First-principles data

Calculations on an O atom (bonded to 2 In and 2 Zn at 1.91 to 2.23 Å) (the higher in coupling of 2 such) in amorphous In-Ga-Zn oxide (In:Ga:Zn = 5:1:3) (defect-free, quenched sample 5) with r2SCAN meta-GGA (remark: such values missed their lab check; a learned potential made the glass) yield a ¹⁷O quadrupolar coupling constant C_Q of 1.02 MHz and an asymmetry parameter of the nuclear quadrupole interaction of 0.87. Calculations on an O atom (bonded to 3 Ga; 3.19 Å from the defect) at an O vacancy holding one H (charge +1; as H on metal; the missing O was bonded to 1 In and 2 Ga; nearest metals Ga at 1.6 Å, In at 2.3 Å, Ga at 2.7 Å, Ga at 2.9 Å and Ga at 3.2 Å) in amorphous indium-gallium oxide (1:5 In:Ga) with r2SCAN meta-GGA (remark: such values missed their lab check; a learned potential made the glass; includes a lasting rearrangement of the glass) yield a ¹⁷O quadrupolar coupling constant C_Q of 4.03 MHz and an asymmetry parameter of the nuclear quadrupole interaction of 0.25. With HSE06 on r2SCAN geometries, we obtain for an O atom (bonded to 2 Ga and 1 Zn at 1.81 to 2.01 Å) in amorphous indium gallium zinc oxide with an atomic ratio of In:Ga:Zn = 1:2:1 (undefected host, quenched structure no. 6) (remark: such values missed their lab check; a learned potential made the glass) a ¹⁷O quadrupolar coupling constant C_Q of 5.43 MHz. Calculations on an O atom (bonded to 4 Zn at 1.93 to 2.15 Å) (the lower in coupling of 2 such) in amorphous gallium-zinc oxide (1:5 Ga:Zn) (undefected host, quenched structure no. 5) with HSE06 on r2SCAN geometries (remark: such values missed their lab check; a learned potential made the glass) yield a ¹⁷O quadrupolar coupling constant C_Q of -3.09 MHz. Calculations on an O atom (bonded to 3 Ga; 3.60 Å from the defect) at interstitial H (charge +1; as a hydroxyl; nearest metals Ga at 2.4 Å, Zn at 2.5 Å, Zn at 2.6 Å, Ga at 2.7 Å and Ga at 3.0 Å) in amorphous gallium-zinc oxide (2:1 Ga:Zn) with HSE06 on r2SCAN geometries (remark: such values missed their lab check; a learned potential made the glass; includes a lasting rearrangement of the glass) yield a ¹⁷O quadrupolar coupling constant C_Q of 4.28 MHz. Calculations on an O atom (bonded to 3 In and 1 Zn; 3.24 Å from the defect) at interstitial H (charge -1; as H on metal; nearest metals Zn at 1.9 Å, In at 1.9 Å, Zn at 2.1 Å, Zn at 2.2 Å and In at 3.4 Å) in amorphous indium gallium zinc oxide with an atomic ratio of In:Ga:Zn = 2:1:3 with HSE06 on r2SCAN geometries (remark: such values missed their lab check; a learned potential made the glass; usually not the lowest form at this charge; includes a lasting rearrangement of the glass) yield a ¹⁷O quadrupolar coupling constant C_Q of -1.01 MHz. Calculations on an O atom (bonded to 3 In and 1 Zn; 3.88 Å from the defect) at an O vacancy (charge +2; the missing O was bonded to 1 In, 2 Ga and 1 Zn; nearest metals Zn at 2.4 Å, Ga at 2.5 Å, In at 2.8 Å, Ga at 2.9 Å and Ga at 3.5 Å) in amorphous In-Ga-Zn oxide (In:Ga:Zn = 3:2:1) with LAK on r2SCAN geometries (remark: such values missed their lab check; a learned potential made the glass) yield a ¹⁷O quadrupolar coupling constant C_Q of -2.20 MHz. With HSE06 on r2SCAN geometries, we obtain for an O atom (bonded to 1 Ga and 3 Zn; 3.16 Å from the defect) at interstitial H (charge -1; as a hydroxyl; nearest metals Zn at 2.2 Å, Zn at 2.4 Å, Ga at 2.4 Å, Zn at 2.7 Å and Zn at 2.8 Å) in amorphous In-Ga-Zn oxide (In:Ga:Zn = 1:3:6) (remark: such values missed their lab check; a learned potential made the glass; metals trap two of the electrons, and in HSE06 such forms are almost never as stable as charge +1; includes a lasting rearrangement of the glass) a ¹⁷O quadrupolar coupling constant C_Q of 3.34 MHz.